Calculated properties

[HSE03] La3AuAl3Si2 (space group P-62m): calculated band gap = 0.00 eV
[DFT (PBEsol)] hexagonal KLiTe (space group P63/mmc): calculated band gap = 2.37 eV